First-principles data

Compound & Symmetry & Functional & Remark & Excess enthalpy over a mechanical mixture of P1 As$_2$OS$_2$ and P1 As$_2$OSe$_2$ [meV per atom] \\
\hline
triclinic As2 O1 S1 Se1 & P1 & r²SCAN+D4 & doubtful: it includes the strain energy of another functional's geometry & 12.33 \\